According to r2SCAN, an O atom (bonded to 2 In, 1 Ga and 1 Zn; 3.69 Å from the defect) at an O vacancy with one H 4.0 Å away (charge -1; as H on metal; the missing O was bonded to 1 In, 1 Ga and 1 Zn; the metals nearest to the vacant site are Ga at 1.4 Å, In at 1.7 Å, Zn at 2.2 Å, Zn at 3.3 Å and In at 3.5 Å) in InGaZnO4 in the amorphous state (remark: not checked against measurements; a learned potential made the glass; metals trap two of the electrons, and in HSE06 such forms are almost never as stable as charge +1; without the cell's charged background, about 0.2 eV higher per unit of positive charge; with the core hole its sign may differ) has an initial-state chemical shift of the O 1s binding energy from its mean in the defect-free film of -0.20 eV and a change in the atom's initial-state O 1s binding energy on introducing the defect of 0.08 eV.

According to r2SCAN, an O atom (bonded to 1 In, 2 Ga and 1 Zn; 2.78 Å from the defect) at interstitial H (charge -1; as H on metal; nearest metals Ga at 1.7 Å, Ga at 1.9 Å, Ga at 2.8 Å, Ga at 2.9 Å and In at 3.3 Å) in amorphous phase of In-Ga-Zn-O with 3:2:1 cation stoichiometry (remark: not checked against measurements; a learned potential made the glass; usually not the lowest form at this charge; without the cell's charged background, about 0.2 eV higher per unit of positive charge; with the core hole its sign may differ) has an initial-state chemical shift of the O 1s binding energy from its mean in the defect-free film of 0.31 eV and a change in the atom's initial-state O 1s binding energy on introducing the defect of -0.10 eV.

According to r2SCAN, an O atom (bonded to 1 Ga and 2 Zn; 2.68 Å from the defect) at an O vacancy with one H 3.4 Å away (charge +1; as H on metal; the missing O was bonded to 2 Ga and 1 Zn; the metals nearest to the vacant site are Ga at 1.7 Å, Ga at 2.0 Å, Zn at 2.1 Å, Ga at 3.3 Å and Zn at 3.4 Å) in amorphous Ga-Zn-O with Ga:Zn = 2:1 (remark: not checked against measurements; a learned potential made the glass; without the cell's charged background, about 0.2 eV higher per unit of positive charge; with the core hole its sign may differ) has an initial-state chemical shift of the O 1s binding energy from its mean in the defect-free film of -0.52 eV and a change in the atom's initial-state O 1s binding energy on introducing the defect of -0.10 eV.

According to r2SCAN, an O atom (bonded to 3 Ga and 1 Zn; 3.06 Å from the defect) at interstitial H (charge +1; as a hydroxyl; nearest metals Zn at 2.5 Å, Ga at 2.6 Å, In at 2.6 Å, Ga at 2.8 Å and Ga at 2.8 Å) in amorphous phase of In-Ga-Zn-O with 1:4:1 cation stoichiometry (remark: not checked against measurements; a learned potential made the glass; includes a lasting rearrangement of the glass; without the cell's charged background, about 0.2 eV higher per unit of positive charge; with the core hole its sign may differ) has an initial-state chemical shift of the O 1s binding energy from its mean in the defect-free film of -0.37 eV and a change in the atom's initial-state O 1s binding energy on introducing the defect of 0.26 eV.

According to r2SCAN, an O atom (bonded to 1 In and 2 Ga; 3.31 Å from the defect) at an O vacancy (charge +2; the missing O was bonded to 2 In and 2 Ga; nearest metals Ga at 2.2 Å, In at 2.4 Å, In at 2.5 Å, Ga at 3.0 Å and Ga at 3.3 Å) in amorphous phase of In-Ga-Zn-O with 2:3:1 cation stoichiometry (remark: not checked against measurements; a learned potential made the glass; without the cell's charged background, about 0.2 eV higher per unit of positive charge; with the core hole its sign may differ) has an initial-state chemical shift of the O 1s binding energy from its mean in the defect-free film of -0.17 eV and a change in the atom's initial-state O 1s binding energy on introducing the defect of 0.14 eV.

At the r2SCAN level, an O atom (bonded to 3 Ga; 3.02 Å from the defect) at interstitial H (charge -1; as a hydroxyl; nearest metals Ga at 2.4 Å, Ga at 2.6 Å, Zn at 2.7 Å, Ga at 3.0 Å and Ga at 3.2 Å) in amorphous Ga-Zn-O with Ga:Zn = 5:1 (remark: not checked against measurements; a learned potential made the glass; metals trap two of the electrons; includes a lasting rearrangement of the glass; without the cell's charged background, about 0.2 eV higher per unit of positive charge; with the core hole its sign may differ) shows an initial-state chemical shift of the O 1s binding energy from its mean in the defect-free film of -0.16 eV and a change in the atom's initial-state O 1s binding energy on introducing the defect of -0.43 eV.

According to r2SCAN, an O atom (bonded to 2 In and 2 Ga; to 3 In and 2 Ga without the defect; 3.24 Å from the defect) at an O vacancy holding two H (charge 0; as two H on metals; the missing O was bonded to 2 In and 2 Ga; nearest metals Ga at 2.0 Å, Ga at 2.0 Å, In at 2.6 Å, In at 2.6 Å and Ga at 3.5 Å) in amorphous In-Ga oxide (In:Ga = 2:1) (remark: not checked against measurements; a learned potential made the glass; with the core hole its sign may differ) has an initial-state chemical shift of the O 1s binding energy from its mean in the defect-free film of 0.19 eV and a change in the atom's initial-state O 1s binding energy on introducing the defect of 0.06 eV.

According to r2SCAN, an O atom (bonded to 3 In and 1 Zn; 3.21 Å from the defect) at interstitial H (charge -1; as H on metal; nearest metals Zn at 1.6 Å, Zn at 2.2 Å, Zn at 2.7 Å, In at 2.8 Å and Zn at 3.0 Å) in amorphous In-Zn oxide (In:Zn = 2:1) (remark: not checked against measurements; a learned potential made the glass; usually not the lowest form at this charge; includes a lasting rearrangement of the glass; without the cell's charged background, about 0.2 eV higher per unit of positive charge; with the core hole its sign may differ) has an initial-state chemical shift of the O 1s binding energy from its mean in the defect-free film of 0.15 eV and a change in the atom's initial-state O 1s binding energy on introducing the defect of 0.00 eV.

According to r2SCAN, interstitial H (charge -1) in amorphous phase of In-Ga-Zn-O with 1:2:1 cation stoichiometry (remark: not checked against measurements; a learned potential made the glass; without the cell's charged background, about 0.2 eV higher per unit of positive charge; with the core hole its sign may differ; most sites include a lasting rearrangement of the glass; most sites probably have a lower form) has an initial-state O 1s core-level shift (CLS) in binding energy versus the same atoms in the pristine host, averaged first over O within a 4 Å radius of the defect and then over 31 defect sites of -0.08 eV, an initial-state O 1s ⟨EB(with defect) − EB(without defect)⟩ over the same O atoms within 4 Å of the defect (minimum of 31 sites) of -0.29 eV and a highest of 31 per-site averages of the initial-state O 1s XPS binding energy shift for oxygen within 4 Å of the defect, with respect to the same atoms in its absence of 0.21 eV.

At the r2SCAN level, an O atom (bonded to 2 Ga and 1 Zn; 3.49 Å from the defect) at an O vacancy holding one H (charge +1; as H on metal; the missing O was bonded to 1 Ga and 2 Zn; nearest metals Zn at 1.7 Å, Zn at 2.0 Å, Ga at 2.9 Å, Ga at 3.0 Å and Ga at 3.4 Å) in amorphous Ga-Zn-O with Ga:Zn = 1:1 (remark: not checked against measurements; a learned potential made the glass; without the cell's charged background, about 0.2 eV higher per unit of positive charge; with the core hole its sign may differ) shows an initial-state chemical shift of the O 1s binding energy from its mean in the defect-free film of 0.60 eV and a change in the atom's initial-state O 1s binding energy on introducing the defect of 0.17 eV.